Simulation summary

Q: What does DFT-PBEsol give for GeSiO4 (space group P321) (P321 order with 25% unlike pairs)?
A: The ΔE vs. P63 order is -8.352 meV per atom.